Calculated properties

DFT-r2SCAN gives the recoil ejection of S from the surface of monolayer of MoS2, with one top S in 16 missing (momentum imparted along the outward normal to the topmost atom, S, held to the surface by 3 S-Mo bonds, 1.40 nm² surface cell at 0 K) a mean length of its S-Mo bonds to the surface (before the kick) of 2.41 Å, a pre-kick Bader charge of the kicked S of -0.57 e and an avg. Bader charge (bonded Mo neighbors, pre-kick) of 1.13 e.